Computed values

Calculations on the (100) surface of Tm2Mo3Si4 in P21/c (ending in Si over Tm) with DFT (r2SCAN) yield a γ$_{surf}$ of 1.79 J/m^2.
With r2SCAN+rVV10, we obtain for the (010) facet of AgMnInTe$_3$ in No. 8 (AgMnInTe$_3$-terminated, with AgMnInTe$_3$ beneath) a γ$_{surf}$ of 0.41 J/m^2.
Calculations on the (001) facet of VO$_2$ in No. 61 (O-terminated, with O and V beneath) with DFT (r2SCAN) yield a γ$_{surf}$ of 0.89 J/m^2.
With DFT (r2SCAN), we obtain for the (101) surface of Zn2OSe in I-42d (ending in half a plane of Zn over Se) a γ$_{surf}$ of 0.66 J/m^2.
Calculations on the (111) facet of Ca$_{13}$Rh$_2$ in No. 2 (Ca-terminated, with Ca, Ca, Ca, Ca, Ca and Rh beneath) with DFT (r2SCAN) yield a γ$_{surf}$ of 0.48 J/m^2.
With r2SCAN+rVV10, we obtain for the (101) surface of LaPdSb2 in P4/nmm (ending in Sb over PdSb) a γ$_{surf}$ of 0.93 J/m^2.
Calculations on the (001) surface of BaMgSi in Pnma (ending in Ba over Si) with DFT (r2SCAN) yield a γ$_{surf}$ of 0.65 J/m^2.
Calculations on the monoclinic FeMgSi2O6 (0 0 1) surface in C2/c (outermost layer O, subsurface O, O and Si) with r2SCAN+U yield a γ$_{surf}$ of 1.43 J/m^2.
Calculations on the (010) facet of Ta$_2$Ni$_3$S$_8$ in No. 55 (S-terminated, with Ni and S beneath) with DFT (r2SCAN) yield a γ$_{surf}$ of 0.28 J/m^2.
Calculations on the (101) facet of La$_4$AsS$_3$ in No. 139 (terminated by a half-occupied layer of LaS, with LaS and LaAs beneath) with r2SCAN+rVV10 yield a γ$_{surf}$ of 1.13 J/m^2.
With DFT (r2SCAN), we obtain for the (041) surface of SrMg3Si3 in Cmcm (ending in Sr over Mg) a γ$_{surf}$ of 0.72 J/m^2.
With r2SCAN+U+rVV10, we obtain for the (11$\bar{1}$) facet of C$_6$H$_{12}$CaMnO$_{12}$ in No. 15 (terminated by H (out of CaCH$_2$O), with O, HO (out of H$_2$O), H (out of H$_2$O), CaCHO (out of CaCH$_2$O) and HO beneath) a γ$_{surf}$ of 0.48 J/m^2.
Calculations on the (100) facet of Ba$_3$Ga$_2$Sb$_4$ in No. 12 (Sb-terminated, with Ga beneath) with r2SCAN+rVV10 yield a γ$_{surf}$ of 0.63 J/m^2.
Calculations on the (201) facet of CoGe$_2$ in No. 64 (Ge-terminated, with Co$_2$Ge$_2$ beneath) with DFT (r2SCAN) yield a γ$_{surf}$ of 1.21 J/m^2.
With DFT (r2SCAN), we obtain for the (10$\bar{1}$1) facet of hexagonal Mn$_5$Si$_3$ in No. 193 (terminated by a half-occupied layer of Mn, with MnSi, MnSi, MnSi, 2 Mn and MnSi beneath) a γ$_{surf}$ of 1.94 J/m^2.
With DFT (r2SCAN), we obtain for the (101) facet of ZrO$_2$ in No. 137 (O-terminated, with O and 2 Zr beneath) a γ$_{surf}$ of 1.24 J/m^2. In the lab, ZrO2 (tetragonal, P42/nmc) shows a mean surface energy of 0.9 J/m² (powder, nanostructure, surface enthalpy, nanocrystalline, area from XRD crystallite size, oxide melt solution calorimetry).
Calculations on the (110) surface of DySb in Fm-3m (ending in DySb over DySb) with r2SCAN+rVV10 yield a γ$_{surf}$ of 1.35 J/m^2.
Calculations on the (001) facet of BaSc$_2$(SeO$_3$)$_4$ in No. 2 (terminated by a half-occupied layer of BaSc, with 2 O beneath) with DFT (r2SCAN) yield a γ$_{surf}$ of 0.69 J/m^2.
With DFT (r2SCAN), we obtain for the (11$\bar{2}$0) facet of Zr$_5$NiSb$_3$ in No. 193 (Zr-terminated, with 2 Sb beneath) a γ$_{surf}$ of 1.40 J/m^2.
With DFT (r2SCAN), we obtain for the (010) facet of Pt$_3$Cd in No. 65 (terminated by a half-occupied layer of Pt, with PtCd beneath) a γ$_{surf}$ of 1.81 J/m^2.
Calculations on the (0001) surface of Mn3Fe2Si3 in P63/mcm (ending in half a plane of Fe over Mn3Si3) with DFT (r2SCAN) yield a γ$_{surf}$ of 1.90 J/m^2.
With DFT (r2SCAN), we obtain for the (10-10) surface of Zr2PbC in P63/mmc (ending in Pb (out of Zr2Pb) over 2 Zr (out of Zr2Pb) and 2 C) a γ$_{surf}$ of 1.48 J/m^2.
With r2SCAN+rVV10, we obtain for the (11$\bar{2}$0) facet of rhombohedral CsGeCl$_3$ in No. 160 (Cl-terminated, with CsGeCl beneath) a γ$_{surf}$ of 0.16 J/m^2.
Calculations on the (100) facet of rock-salt SnS (SnS-terminated, with SnS beneath) with DFT (r2SCAN) yield a γ$_{surf}$ of 0.14 J/m^2.